First-principles data

crystal, space group, system, method, result
ScMn2Pt9, P4/mmm, (113) surface, r2SCAN, surface energy 1.81 J/m²
Cu2MgSiTeSe3, Cm, -, HSE06, calculated direct band gap 1.82 eV
Zn2Sn2Sb3P, C2, -, "the study of doping limits (r2SCAN, against HSE06's band edges)", n-type Fermi-level pinning position below the conduction band edge -0.04 eV; p-type Fermi level limit above Ev -0.31 eV
Y3Cu2Ga, Cmcm, -, r2SCAN+rVV10, magnetic moment per atom 0.00 μB/atom
Sr3MgCd3, C2/m, -, r2SCAN+rVV10, mean atomic volume 33.1 Å³ per atom
UB12, Fm-3m, (331) facet, r2SCAN+rVV10, surface energy 3.64 J/m²
Tl4SnI6, Pbam, -, r2SCAN+rVV10, mean atomic volume 38.7 Å³ per atom
Zr3SiO8, I-42m, -, r2SCAN, theoretical density 5.53 g/cc; energy above the lowest-energy combination of other phases 47 meV/atom; cohesion energy 7.22 eV per atom